Calculated properties

Q: What does PET-MAD-S 1.6 (machine-learned potential) give for MgSb₂(001) surface (P2₁/m) (8.4-Å-thick slab)?
A: The surface energy is 0.1 J/m2.

Q: What does PBEsol give for CoRuSi₂ (P4/mmm) (remark: without LO-TO splitting)?
A: The top optical phonon is 468 cm-1.

Task: estimate the PBE result for the (11-20) surface of h-MgO (P63/mmc) (8.7 Å film).
Answer: electron affinity 2.2 eV
When MgO (Fm-3m) is measured, the electron affinity is 0.85 eV.

Q: What does LDA give for a two-dimensional structure of SSeSn (P3m1) (3 ML) (remark: doubtful)?
A: The electron affinity is 5.8 eV.